Q: What does HSE give for Ga on Zr's site next to Nb on Zr's site in monoclinic ZrO2 (P21/c) (charge +1, spin 1/2, about C1 symmetry, nucleus: O with 1 Ga at 2.15 Å and 2 Zr at 2.27 to 2.31 Å, with the most spin) (remark: a lower, rearranged state exists)?
A: The principal component of A(¹⁷O) with the smallest absolute value is 79.6 MHz, the principal component of A(¹⁷O) with the second-largest magnitude is 81.7 MHz, the ¹⁷O HFC principal value A_ii (greatest in magnitude) is -308 MHz and the core correction A_1c to the ¹⁷O Fermi-contact hyperfine coupling is 111 MHz.

Q: What does HSE give for Mg on Al's site next to Mg on Al's site in θ-Al2O3 (C2/m) (charge 0, spin 1, on the Al site with 6 O at a mean 1.93 Å and the Al site with 6 O at a mean 1.93 Å, about Ci symmetry, nucleus: O with 2 Al at 1.82 to 1.96 Å and 1 Mg at 2.13 Å, with the most spin, mean of 2 alike)?
A: The principal component of A(¹⁷O) with the smallest absolute value is 35.3 MHz, the principal component of A(¹⁷O) with the second-largest magnitude is 35.5 MHz, the ¹⁷O HFC principal value A_ii (greatest in magnitude) is -147 MHz and the core correction A_1c to the ¹⁷O Fermi-contact hyperfine coupling is 51.0 MHz.

Q: What does HSE give for the (Ta_{Hf}–Sc_{Hf}) defect complex in ferroelectric orthorhombic HfO2 (charge +1, spin 1/2, about C1 symmetry, nucleus: O with 3 Hf at 2.01 to 2.23 Å, 2.57 Å from the atom with the most spin) (remark: the electron may be partly the host's own)?
A: The principal component of A(¹⁷O) with the smallest absolute value is 0.55 MHz, the principal component of A(¹⁷O) with the second-largest magnitude is 0.83 MHz, the ¹⁷O HFC principal value A_ii (greatest in magnitude) is -42.8 MHz and the core correction A_1c to the ¹⁷O Fermi-contact hyperfine coupling is 12.2 MHz.